{"compound": "Cu2Zn3O5", "space_group": "Imm2, no. 44", "method": "AM05", "remark": "doubtful", "formation enthalpy [eV/atom]": -0.98}
{"compound": "Sn3Si5", "space_group": "Cmm2", "system": "+1% uniaxial strain along [100]", "method": "PBEsol", "longest Si–X distance (X = first-shell neighbor) [angstrom]": 2.593, "mean strain normal to the load axis [%]": -0.230}
{"compound": "WTi3O8", "space_group": "Cm, no. 8", "system": "-2.4% biaxial strain in the (001) plane", "method": "MACE-MPA-0 (machine-learned potential)", "volume [Å³ per atom]": 12.0}
{"compound": "IrRh2Sn", "space_group": "I4/mmm", "method": "PBEsol", "density of states N(E) averaged over approximately E_F ± 0.2 eV [states/eV per atom]": 1.182, "mean carrier speed at the Fermi energy [10⁵ m/s]": 2.181}
{"compound": "quartz (SiO2)", "space_group": "P3_221, no. 154", "method": "PBEsol", "conduction-band effective mass [mₑ]": 0.50, "experiment": "SiO2 (amorphous): electron mass = 0.5 m_e (film, tunnelling effective mass, thermally grown thin oxide, Fowler-Nordheim tunnelling)"}
{"compound": "GeAl2SnO6", "space_group": "R3, no. 146", "method": "PBE", "volume [Å³ per atom]": 10.7}
{"compound": "YNbO4", "space_group": "P-4m2", "method": "PBE", "hole effective mass m_h* harmonically averaged over directions [mₑ]": 1.464}
{"compound": "cubic BaCl2", "space_group": "Fm-3m, no. 225", "system": "-1.5% uniaxial strain along [001]", "method": "r2SCAN", "calculated direct gap E_g,dir [eV]": 6.035}
{"compound": "Tl2AlGaSe2Te2", "system": "sheet", "method": "PBEsol", "remark": "doubtful", "electron affinity [eV]": 4.72}
{"compound": "ordered W0.5Mo0.5Se2", "system": "sheet", "method": "HSE06@PBE", "calculated direct gap E_g,dir [eV]": 2.051}
{"compound": "ZrI4", "space_group": "P2/c", "method": "SevenNet-0+D3(BJ) (machine-learned potential)", "volume [Å³ per atom]": 38.3}
{"compound": "Ba3AlPO7", "space_group": "P6_3mc, no. 186", "method": "TPSS", "conduction-band effective mass [mₑ]": 0.52}
{"compound": "S", "space_group": "P3_121, no. 152", "method": "GW (G₀W₀@LDA)", "calculated bandgap energy [eV]": 2.93, "experiment": "S (Fddd): band gap = 2.5 eV"}
{"compound": "WReSe4", "space_group": "P-6m2", "system": "at 2 GPa", "method": "PBE+D3(BJ)", "volume strain ε_V [%]": -3.816}
{"compound": "Ti", "space_group": "Fm-3m, no. 225", "method": "r2SCAN", "density of states N(E) averaged over approximately E_F ± 0.4 eV [states/eV per atom]": 1.539}
{"compound": "Al2B2N3P", "space_group": "Pmm2, no. 25", "method": "rev-vdW-DF2", "volume [Å³ per atom]": 12.5}
{"compound": "Ba2SnTiO6", "space_group": "P4/mmm", "system": "+4.5% biaxial strain in the (001) plane, other dimensions held", "method": "PET-OMat-S (machine-learned potential)", "lowest zone-center optical phonon frequency (negative if imaginary) [1/cm]": -368.8}
{"compound": "ordered Ti0.25Zr0.75O2", "space_group": "Pmm2, no. 25", "method": "PBE", "formation enthalpy [eV/atom]": -3.26}
{"compound": "C14 TiZn2", "method": "PW91", "remark": "doubtful", "density of states N(E) averaged over approximately E_F ± 0.4 eV [states/eV per atom]": 1.104}
{"compound": "Eu3ZrBi3Sb2", "space_group": "P63/mcm", "method": "PBE+U", "formation enthalpy [eV/atom]": -0.68}
{"compound": "Zr2PtNiSn2", "space_group": "R3m, no. 160", "method": "MACE-MPA-0 (machine-learned potential)", "bulk modulus K [GPa]": 134}
{"compound": "InS", "space_group": "Pnnm, no. 58", "system": "+1.2% biaxial strain in the (100) plane", "method": "PBE", "longest S–X distance (X = first-shell neighbor) [angstrom]": 2.587, "lattice strain Δd/d_0 of the (100) planes [%]": -2.559}
{"compound": "CdZn5O6", "space_group": "P3m1, no. 156", "method": "PBE", "calculated bandgap energy [eV]": 0.22}
{"compound": "Zn4S2SeTe", "space_group": "Pmm2, no. 25", "system": "-3% biaxial strain in the (010) plane, other dimensions held", "method": "TPSS", "calculated bandgap energy [eV]": 1.38}